[HSE06] BaMg2O7Si2 (C2/c): calculated minimum vertical gap between the valence and conduction bands = 6.50 eV, density = 3.67 g/cm^3, formation energy with respect to competing phases = 0 meV/atom
[r²SCAN+rVV10] Li2MnF5 (P-1): maximum local moment m_max = 3.19 μ_B, magnetization = 0.53 T, energy change from FM to the most stable non-FM ordering = 0.0 meV per magnetic atom
[r2SCAN] B3LuO6 (R3): shear elastic modulus = 85 GPa, Young's modulus of elasticity = 222 GPa
[r²SCAN+rVV10] KFe2F6 (C2/m): magnetization M = 0.00 μ_B/atom
[r2SCAN] BaCuS3Tl (Cmcm): magnetization M = 0.00 μ_B/atom
[r2SCAN] Au2Mn6Sn (Cmcm): maximum local moment m_max = 4.05 μ_B, magnetization = 0.00 T, unsigned degree of spin polarisation at E_F = 0.0 %, energy change from FM to the most stable non-FM ordering = -240 meV per magnetic atom
[r²SCAN+rVV10] BeNi2Ta (Fm-3m): cell volume per atom = 11.8 Å^3/atom
[DD-r²SCANH with spin-orbit coupling] F2OTe (P4_1): calculated E_gap = 7.22 eV